Computed values

When Co3Ni3Pt2 (Pmmm) (1 + 1 superlattice) is calculated with r2SCAN, the magnetic moment per atom is 1.14 μ_B/atom.
When CoCu2Ni2 (I4mm, no. 107) is calculated with PBEsol, the magnetic moment per atom is 0.46 μ_B/atom.
We ran v2-sregTM on Nb2Fe (I4/mmm, no. 139) and found that its magnetic moment per atom is 0.27 μ_B/atom.
When KFeO3 (Pm-3m, no. 221) is calculated with r2SCAN, the magnetic moment per atom is 0.90 μ_B/atom.
When Pu2Ir3Rh3B4 (P6/mmm, no. 191) (1/1 SL) is calculated with PBEsol+SOC (remark: doubtful: differences from other cells or methods may come from unequal k-meshes, smearings or other settings), the magnetic moment per atom is 0.80 μ_B/atom.
When Li2TiCrSe4 (P2/m, no. 10) is calculated with MN15-L, the magnetic moment per atom is 0.50 μ_B/atom.
When Ru3Co2Cu (P3m1, no. 156) is calculated with MS0, the magnetic moment per atom is 0.63 μ_B/atom.
When Co2Cu2NiAg (Amm2, no. 38) (1/1 SL) is calculated with rMS-RPBEl, the magnetic moment per atom is 0.71 μ_B/atom.
We ran WC on IrCo2Ni2 (P4/m, no. 83) (1/1 SL) and found that its magnetic moment per atom is 0.87 μ_B/atom.
We ran PBEsol on FeRuAlP (Pmm2, no. 25) (2/2 SL) and found that its magnetic moment per atom is 0.21 μ_B/atom.
When Sr2FeCuO4 (Amm2, no. 38) (1/1 SL) is calculated with WC, the magnetic moment per atom is 0.46 μ_B/atom.
We ran PBEsol on GdDyH6 (P-6m2, no. 187) (1/1 SL) and found that its magnetic moment per atom is 1.47 μ_B/atom.
We ran r2SCAN on CoNiFe2 (Imm2) and found that its magnetic moment per atom is 1.93 μ_B/atom.
When BaCo2GaAs (Cmme) (2 + 2 superlattice) is calculated with PBEsol, the magnetic moment per atom is 0.02 μ_B/atom.
We ran r2SCAN on Ni4Au (Immm, no. 71) and found that its magnetic moment per atom is 0.56 μ_B/atom.
We ran r2SCAN on NbIrCo2 (Ama2) and found that its magnetic moment per atom is 0.46 μ_B/atom.
We ran PBEsol on Mg2CoCd3 (R-3m, no. 166) and found that its magnetic moment per atom is 0.12 μ_B/atom.
When Co4Fe (R-3m, no. 166) is calculated with HSE06, the magnetic moment per atom is 2.07 μ_B/atom. In the lab, Fe0.2Co0.8 (alloy) shows a saturation moment per atom of 1.95 μB.
When Fe2PtNi3 (P4/mmm) is calculated with OFR2, the magnetic moment per atom is 1.26 μ_B/atom.
We ran HSE06 on Co6NiPt (P4/mmm, no. 123) (1/1 SL) and found that its magnetic moment per atom is 1.58 μ_B/atom.
When Mn2FeGe3 (Cmmm, no. 65) is calculated with HSE06, the magnetic moment per atom is 1.27 μ_B/atom.
We ran LDA on Sc2Os3Co (R-3m) and found that its magnetic moment per atom is 0.00 μ_B/atom.
When CrPt (P4/mmm, no. 123) is calculated with optB86b-vdW, the magnetic moment per atom is 0.39 μ_B/atom.
When DyCuOTe (P4/nmm) is calculated with optPBE-vdW, the magnetic moment per atom is 1.21 μ_B/atom.